Ta3AsP2 [P-6m2], Bi substituting for P, 1 in 8 | LDA | density of states within about 0.4 eV of the Fermi level 0.234 states/eV per atom
Ca2Pt3InGa4 [C222, no. 21] | r2SCAN+SOC | density of states within about 0.4 eV of the Fermi level 0.425 states/eV per atom
MnFe2CoNi2 [P4/mmm, no. 123] | MEAM (force field) (remark: without LO-TO splitting) | highest zone-center phonon 270 cm⁻¹
TaPt [Pmma, no. 51] | PET-OMat-S (machine-learned potential) | lowest optical phonon at the zone centre (negative if imaginary) 45.70 cm⁻¹
ordered FeGa0.2Al0.8 [P4/mmm, no. 123], (110) face, d_slab = 8.1 Å | HSE06 (remark: doubtful: it includes the strain energy of another functional's geometry) | surface energy 0.5 J/m²
SbSeCl, Br dopant on a Cl site (BrCl) in a sheet, on 1 of 12 sublattice sites | PBEsol (remark: doubtful) | electron affinity 4.5 eV
IrCo5Al6 [Cmmm, no. 65], (010) face, d_slab = 12.1 Å | PBEsol | density of states within about 0.2 eV of the Fermi level 0.504 states/eV per atom
Fe2Co2Al7 [C2/m, no. 12] | PBEsol (remark: without LO-TO splitting) | highest zone-center phonon 482 cm⁻¹
LiCa4B3N6 [Im-3m, no. 229], Si dopant on a B site (SiB), on 1 of 6 sublattice sites | r2SCAN+rVV10 | net spin moment of the cell 1 μB | largest spin moment on one atom 0.159 μB
AuNiSb [F-43m, no. 216] | PBEsol | volume 18 Å³ per atom
UIn3 [Pm-3m], Ga substituting for In, 1 in 24 | HSE06 (remark: doubtful: it includes the strain energy of another functional's geometry) | substitution energy 0.0 eV
cesium diiodobromide (CsI2Br) [Pnma, no. 62], neutral missing Br atom (VBr), periodic cell with 32 atoms | HSE06 | calculated widest gap near the Fermi level 1.644 eV | calculated gap between filled and empty levels 1.644 eV | net spin moment of the cell 1 μB | largest spin moment on one atom 0.399 μB
SrB6 [Pm-3m], (110) surface, 8.9 Å film | r2SCAN | surface energy 3.0 J/m²
InScO3 [R3m], (11-20) surface, 6.8 Å film | HSE06 | calculated smallest direct gap 4.025 eV
In3SbSe2 [I4/mmm, no. 139], neutral Se self-interstitial (Se_i), 30-atom supercell, referenced to the pure elements | MACE-MPA-0 (machine-learned potential) | formation energy 0.9 eV
K2Cd2STe2 [C2/m, no. 12], neutral Te self-interstitial (Te_i), 28-atom supercell, referenced to the pure elements | r2SCAN | formation energy 1.0 eV
Hf3Nb3Pd4Al6 [Amm2, no. 38] | PBEsol | volume 17 Å³ per atom
TiV2N [P4/nmm, no. 129], neutral vanadium-on-Ti antisite, periodic cell with 32 atoms | LDA | density of states within about 0.4 eV of the Fermi level 0.831 states/eV per atom
ordered Sr0.5Ca1.5Si0.25Ge0.75 [Pm, no. 6] | PET-OMat-S+D3(BJ) (machine-learned potential) | volume 28 Å³ per atom
ordered Cd0.75Hg0.25Se [Pm, no. 6], neutral Cd-on-Hg antisite (CdHg), -1.2% biaxial strain in the (100) plane (hexagonal {0001}), 32-atom supercell, referenced to the pure elements | PET-MAD-S 1.6 (machine-learned potential) | formation energy -1.0 eV
ordered Hg0.25Zn0.75S0.25Se0.75 [Cm, no. 8], (010) face, d_slab = 6.0 Å | PBEsol | ionization energy 5.6 eV
ordered RuGe0.5Si0.5 [P21, no. 4], (001) face, d_slab = 14.3 Å | r2SCAN | mean distance to the nearest neighbour 2.401 Å | distance between the film's outermost nuclei 13.45 Å | shortest distance between two atoms 2.325 Å
Na2UO3 [C2/m, no. 12], (010) face, d_slab = 10.2 Å | CHGNet 0.3.0 (machine-learned potential) | surface energy 0.8 J/m²
RuCo2Ni [P-6m2, no. 187], (11-20) face, d_slab = 5.1 Å | r2SCAN | mean distance to the nearest neighbour 2.418 Å | distance between the film's outermost nuclei 3.916 Å | shortest distance between two atoms 2.378 Å